First-principles data

crystal	space group	case	method	wavenumber below which vibrational modes carry 50% of the heat current [cm^-1]	wavenumber below which vibrational modes carry 90% of the heat current [cm^-1]
Lu3CuO6	P-1	at 300 K	r²SCAN	44	155
rhombohedral antimony tritelluride	R-3m	T = 300 K	r2SCAN+rVV10	32	106
CuLaO3	Pbcm	T = 600 K	r²SCAN	56	178
SnCuDy3Se7	P6_3	T = 600 K	r²SCAN	28	91
TiIn3Y3S8	R-3m	T = 300 K	r2SCAN+rVV10	113	238
NiHfCl6	P-31c	at 600 K	r2SCAN+U+rVV10	37	73
Sn2FeCaO6	P4_2/nmc	T = 600 K	r2SCAN+U	61	389
Al2Si2O7	C2/c	T = 300 K	r²SCAN	83	256
Sn4SrSe8	R-3m	T = 300 K	r2SCAN+rVV10	30	103
gallium antimonate	Cmmm	T = 600 K	r²SCAN	113	293
SnSrSiO5	C2/c	T = 600 K	r²SCAN	96	392
Ca3Sc2Se6O18	R-3c	T = 600 K	r²SCAN	46	116
Ta2O5	Cmcm	at 300 K	r²SCAN	59	271
SnAl4S7	Pc	T = 600 K	r²SCAN	34	240
Cr2N	P-31m	at 300 K	r²SCAN	125	211
CaIn2P2	P63/mmc	at 600 K	r²SCAN	44	117